r2SCAN gives the (001) face of Pd₂Ag₅ in C2/c (11.0 Å film) an average nearest-neighbour interatomic distance of 2.781 angstrom, an extent of the slab's atomic coordinates along the surface normal of 10.34 angstrom and a smallest interatomic separation of 2.721 angstrom. r2SCAN predicts that the (101̄0) face of Ba₂NF in R3̄m (10.2 Å film) has an average nearest-neighbour interatomic distance of 2.531 angstrom, an extent of the slab's atomic coordinates along the surface normal of 9.241 angstrom and a smallest interatomic separation of 2.256 angstrom. PBEsol gives the (100) surface of UAs2 in P4/nmm (7.8 Å film) an average nearest-neighbour interatomic distance of 2.746 angstrom, an extent of the slab's atomic coordinates along the surface normal of 6.001 angstrom and a smallest interatomic separation of 2.654 angstrom. r2SCAN gives the (010) face of CeRuSn in C2/m (7.1 Å film) an average nearest-neighbour interatomic distance of 2.370 angstrom, an extent of the slab's atomic coordinates along the surface normal of 5.038 angstrom and a smallest interatomic separation of 2.167 angstrom. r2SCAN gives the (100) face of CdHg₂Se₂Te in Cmc2₁ (6.6 Å film) an average nearest-neighbour interatomic distance of 2.630 angstrom, an extent of the slab's atomic coordinates along the surface normal of 4.705 angstrom and a smallest interatomic separation of 2.566 angstrom. r2SCAN predicts that the (110) face of Mg₄ZnIn₅ in P4/mmm (4.5 Å film) has an average nearest-neighbour interatomic distance of 3.046 angstrom, an extent of the slab's atomic coordinates along the surface normal of 2.500 angstrom and a smallest interatomic separation of 2.866 angstrom. r2SCAN gives the (110) surface of Pd2NiAu3Sn6 in C2/m (8.1 Å film) an average nearest-neighbour interatomic distance of 2.655 angstrom, an extent of the slab's atomic coordinates along the surface normal of 7.123 angstrom and a smallest interatomic separation of 2.581 angstrom. r2SCAN gives the (112̄0) face of La₂Ni₂AsP in P6̄m2 (6.1 Å film) an average nearest-neighbour interatomic distance of 2.493 angstrom, an extent of the slab's atomic coordinates along the surface normal of 4.366 angstrom and a smallest interatomic separation of 2.199 angstrom. r2SCAN predicts that the (101) surface of IrPtSn4 in P4/mmm (14.8 Å film) has an average nearest-neighbour interatomic distance of 2.747 angstrom, an extent of the slab's atomic coordinates along the surface normal of 12.99 angstrom and a smallest interatomic separation of 2.681 angstrom. r2SCAN predicts that the (0001) surface of Co3Zn2Ge2 in R-3m (6.4 Å film) has an average nearest-neighbour interatomic distance of 2.360 angstrom, an extent of the slab's atomic coordinates along the surface normal of 4.892 angstrom and a smallest interatomic separation of 2.296 angstrom. r2SCAN gives the (101̄0) face of Sc₈Te in P6̄2m (14.5 Å film) an average nearest-neighbour interatomic distance of 3.031 angstrom, an extent of the slab's atomic coordinates along the surface normal of 12.70 angstrom and a smallest interatomic separation of 2.904 angstrom. PBEsol gives the (100) face of matlockite-type BaFI in P4/nmm (11.5 Å film) an average nearest-neighbour interatomic distance of 2.886 angstrom, an extent of the slab's atomic coordinates along the surface normal of 9.656 angstrom and a smallest interatomic separation of 2.532 angstrom.